crystal & symmetry & system & theory & remark & result \\
\hline
monoclinic HfO2 & P21/c & interstitial Rh, charge +3, atom: Rh with 6 O at 2.01 to 2.16 Å and 2 Hf at 2.59 Å, part of the defect & r2SCAN ΔSCF & such values missed their lab check, which had only other elements & Rh 3d BE shift referenced to the rhodium-on-hafnium defect with charge -1 1.78 eV; initial-state component of the Rh 3d XPS chemical shift, referenced to rhodium substituting for hafnium in the -1 charge state 2.06 eV; final-state screening term in ΔEB(Rh 3d) relative to Rh_Hf(q = -1) -0.28 eV \\
orthorhombic Sn4Pt & Ccce & geometry optimized at the r²SCAN level, axis convention c < a < b & r2SCAN + SOC + Boltzmann transport with a constant mean free path & not checked against measurements & orbital MR (B ⊥ I, Bλ = 100 T nm, three-axis average) 4.8 %; orbital MR (B ⊥ I, Bλ = 1000 T nm, three-axis average) 140 %; longitudinal orbital magnetoresistance Δρ/ρ at Bℓ = 100 T nm, averaged over three axes 1.3 %; longitudinal orbital magnetoresistance Δρ/ρ at Bℓ = 1000 T nm, averaged over three axes 19 % \\
single-atom W adsorbate on the Se face of unsupported Janus 2H WSSe monolayer & - & - & HSE06 & the same atoms are lower as another defect; such sites, shapes and spins missed their lab check & spin magnetic moment per supercell, charge state +1 5 Bohr magnetons; spin magnetic moment per supercell, charge state 0 6 Bohr magnetons; spin magnetic moment per supercell, charge state -1 5 Bohr magnetons \\
non-crystalline InGaZnO4 & - & Zn atom (neighbours O at 1.93, 1.97, 2.13 and 2.26 Å; nearest metal Ga at 2.73 Å; 1.88 Å from the defect) at an O vacancy (charge +1; the missing O was bonded to 1 In, 1 Ga and 1 Zn; nearest metals Zn at 1.9 Å, Ga at 2.0 Å, In at 2.6 Å, Ga at 2.6 Å and In at 2.9 Å) & LAK on r2SCAN geometries & a learned potential made the glass; it may ionize in a larger cell; this form is never the stable one in HSE06 & s contribution to the local spin moment in the PAW sphere 0.016 electrons; on-site p spin magnetisation within the PAW radius 0.027 electrons; atomic d spin population ρd within the PAW radius 0.016 electrons \\
Al–ligand bond cleavage in Al(N(CH3)3)* to give Al* + N(CH3)3* on Ru(0001) & - & - & r2SCAN+rVV10//rev-vdW-DF2 & this method puts whole depositions too far uphill & reaction energy for separately adsorbed reactants and products 0.31 eV \\
CO on an initially clean (111) surface of CoSi2, topmost layers Si-Co-Si & - & molecular adsorbate, areal density 0.91 nm⁻² & r2SCAN+rVV10 & - & energy cost of deforming the surface to its adsorbed geometry 0.31 eV; distortion energy of the adsorbate, E_dist,ads 0.04 eV; adsorbate-surface interaction energy relative to the deformed fragments -2.30 eV; nonlocal vdW term of the adsorption energy -0.14 eV; ΔZPE of adsorption 0.08 eV; highest harmonic wavenumber of the adsorbate 2021 1/cm \\
freestanding (110)-oriented Hf0.5Zr0.5O2 thin film 12 cation layers thick, cut from the ferroelectric orthorhombic Pca2_1 phase & - & adsorbate-free, polar along c, Hf and Zr ordered in alternate layers & r2SCAN+rVV10 & not checked against measurements; the k-mesh can miss a band edge & Eea relative to the bulk conduction-band edge (mean of both sides) 1.58 eV \\
amorphous SiO2 with 4.1 OH per nm² & - & reaction [C5H13O2Si]* + Mo(PhEt)2 → [C5H13O2Si]Mo(PhEt)* + PhEt (Mo(PhEt)2 = bis(ethylbenzene)molybdenum) at a full inhibitor layer of trimethoxy(propyl)silane (bound by Si(nPr)(OMe)3 + H* → SiC5H13O2* + CH4O; 2.8 per nm²), less one molecule per cell,, 1.45 nm² cell & rev-vdW-DF2//r2SCAN+rVV10 & not checked against measurements; one patch of a glass that a learned potential made; the slab has a lower form & ΔEr for non-interacting reactants going to non-interacting products 2.05 eV \\
gaseous IrO2I⁺ & - & doublet, cation of: iododioxoiridium & ωB97X-D3(BJ) & - & Ir–O interatomic distance (central atom to ligand) 1.655 Å; distance between the iridium and iodine atoms 2.456 Å; angle I-Ir-O 111 °; angle between two Ir–O bonds 137 ° \\
amorphous Al2O3 surface bearing 7.2 OH groups per nm² & - & reaction [C6H6N]* + MoCp2H2 → H* + [C6H6N]MoH(C5H5)2 (MoCp2H2 = bis(cyclopentadienyl)dihydridomolybdenum) at a full inhibitor layer of aniline (bound by aniline + OH* → C6H6N* + H2O; 4.5 per nm²), less one molecule per cell,, simulation cell cross-section 1.11 nm² & optB88-vdW//r2SCAN+rVV10 & not checked against measurements; one patch of a glass that a learned potential made; the slab has a lower form & ΔEr for non-interacting reactants going to non-interacting products 1.64 eV \\
hydroxylated m-ZrO2(-111) with 4.5 bridging OH/nm² & - & reaction O-H* + Ru(EtCp)2 → O-Ru(EtCp)* + EtCpH (Ru(EtCp)2 = bis(ethylcyclopentadienyl)ruthenium) at a full inhibitor layer of acetylacetone (enol) (bound by Hacac + OH* → C5H7O2* + H2O; 3.0 per nm²), less one molecule per cell,, A = 1.33 nm², P = 10 Pa & transition-state theory on HSE06-D3(BJ)//r2SCAN+rVV10 & not checked against measurements; no saddle was found; the products lie above the transition state; the reference layer relaxed to a lower form; with estimated vibrations & log₁₀ of the net reaction rate per surface site (s⁻¹) at 150 °C, side reactions ignored -17.2; log₁₀ of the net reaction rate per surface site (s⁻¹) at 250 °C, side reactions ignored -14.2; log₁₀ of the net reaction rate per surface site (s⁻¹) at 350 °C, side reactions ignored -12.2 \\
zinc-blende InP & F-43m & interstitial P, charge 0, spin 1/2, about Cs symmetry, nucleus: P with 1 P at 2.13 Å and 3 In at 2.52 to 2.62 Å, 2.13 Å from the atom with the most spin & DD-PBE0 on HSE06 geometries & the isotropic part lacks core polarization & ³¹P Fermi contact hyperfine constant 1.85 MHz; ³¹P dipolar HFC A_dip (A∥ = A_iso + 2A_dip) 70.3 MHz \\